Computed values

With DFT (r2SCAN), we obtain for MnTaAsO2 [Cmcm, #63] a volume of 15.1 Å³/atom.

With DFT (r2SCAN), we obtain for Na2SnSeS2 [Cc] a volume of 25.9 Å³/atom.